Calculated properties

According to PET-MAD-S 1.6 (machine-learned potential), PtGe4 (P4/nbm) has a lowest zone-center optical phonon frequency (negative if imaginary) of 17.10 cm⁻¹.

At the PBE level, the neutral tantalum vacancy (V_Ta) in trigonal TaWSi₂C₄ (P3m1, trigonal) (cell size N_atoms = 32) shows an average outward breathing displacement of the defect's nearest neighbours of 0.001 angstrom and a maximum displacement of a host atom from its unrelaxed position of 0.155 angstrom.